Computed values

r²SCAN run on CoNi2CuAl4 [R-3m], Pd substituting for Ni, 1 in 8 finished: ΔE_sub = -0.21 eV
HSE run on Zr6C2N [P-31m], Hf substitutional on Zr (Hf_{Zr}), sublattice concentration 1/18 (remark: doubtful: the cells may differ in a second way, such as a distortion that only some of them made, so their differences needn't come from the stated change) finished: ΔE_sub = -0.11 eV
HSE run on Pt6Ge3Si [C2/m], Au substituting for Pt (next to 3 Ge, 5 Pt and 2 Si), 1 in 18 (remark: doubtful: it includes the strain energy of another functional's geometry) finished: ΔE_sub = 1.19 eV
MACE-MPA-0 (machine-learned potential) run on InCuAu [I4mm], Ni substitutional on Cu (Ni_{Cu}), sublattice concentration 1/9 finished: ΔE_sub = 0.01 eV
MS-PBEl run on ScHfZr2 [Pnma], Ta substituting for Zr (site 2 of 2), 1 in 16 (remark: doubtful: it includes the strain energy of another functional's geometry) finished: ΔE_sub = 0.65 eV
r2SCAN+rVV10 run on RhBiF6 [R-3], Pt substitutional on Rh (Pt_{Rh}), sublattice concentration 1/4 finished: ΔE_sub = 2.28 eV
SevenNet-0 (machine-learned potential) run on AcFBrI, Cl substituting for F in a sheet, 1 in 9 finished: ΔE_sub = 2.75 eV
r2SCAN+D3(BJ) run on Sn2TaHfS8 [C2/m], Ge substitutional on Sn (Ge_{Sn}), sublattice concentration 1/4 finished: ΔE_sub = 0.72 eV
rVV10 run on ZnSn7O8 [Amm2], Pb substitutional on Sn (Pb_{Sn}) (site 2 of 5), sublattice concentration 1/14 finished: ΔE_sub = 0.38 eV
SOGGA run on Ba2TiO4 [P21/c], Ca substituting for Ba (8-fold site), 1 in 8 (remark: doubtful: it includes the strain energy of another functional's geometry) finished: ΔE_sub = 0.15 eV
MS-B86bl run on VCsN2 [Fd-3m], Zr substitutional on vanadium (Zr_{V}), sublattice concentration 1/8 (remark: doubtful: it includes the strain energy of another functional's geometry) finished: ΔE_sub = 0.12 eV
GGA-PBEsol run on InIr3B [R-3m], Hg substitutional on In (Hg_{In}), sublattice concentration 1/7 finished: ΔE_sub = 1.27 eV
rev-vdW-DF2 run on SnTiNb2S8 [C2], Li substituting for Sn, 1 in 4 (remark: doubtful: it includes the strain energy of another functional's geometry) finished: ΔE_sub = -1.77 eV
r²SCAN run on Zn5Ba [Cmcm], La substitutional on Ba (La_{Ba}), sublattice concentration 1/4 finished: ΔE_sub = -0.40 eV
PET-OMAD-S (machine-learned potential) run on Sn3Pt2 [R-3c], Pb substitutional on Sn (Pb_{Sn}), sublattice concentration 1/18 finished: ΔE_sub = 0.57 eV
r2SCAN+rVV10+SOC run on rhombohedral graphite (C) [R-3m], Ge substitutional (Ge_{C}), sublattice concentration 1/64 finished: ΔE_sub = 5.97 eV
GGA-PBEsol run on tetragonal CdCu2GeSe4, Ag substitutional on Cd (Ag_{Cd}), sublattice concentration 1/5 (remark: doubtful) finished: ΔE_sub = 0.87 eV
TM run on Ga2SeTe2 [Cc], P substituting for Se, 1 in 6 (remark: doubtful: it includes the strain energy of another functional's geometry) finished: ΔE_sub = 1.72 eV
GGA-PBEsol run on Co7Hf4Ge6 [Im-3m], Sc substitutional on Hf (Sc_{Hf}), sublattice concentration 1/8 finished: ΔE_sub = -0.37 eV
r2SCAN+rVV10 run on Ni3PtO6 [R3], Co substitutional on Ni (Co_{Ni}) (site 3 of 3), sublattice concentration 1/12 finished: ΔE_sub = -0.05 eV
DFT-LDA run on Cu3N [Pm-3m], Sc substituting for Cu, 1 in 24 (remark: doubtful: it includes the strain energy of another functional's geometry) finished: ΔE_sub = -1.15 eV
r²SCAN run on Al5Ni2Nb [C2/m], Fe substitutional on Ni (Fe_{Ni}), sublattice concentration 1/8 (remark: doubtful) finished: ΔE_sub = 0.93 eV
r2SCAN+SOC run on CuYSe2 [P2_1/c], Sr substitutional on Y (Sr_{Y}), sublattice concentration 1/8 (remark: doubtful: it includes the strain energy of another functional's geometry) finished: ΔE_sub = 1.06 eV
r2SCAN+D3(BJ)-ATM run on Cd3HgZn4Te8 [R3m], V substituting for Zn (site 2 of 4), 1 in 12 (remark: doubtful: it includes the strain energy of another functional's geometry) finished: ΔE_sub = 0.83 eV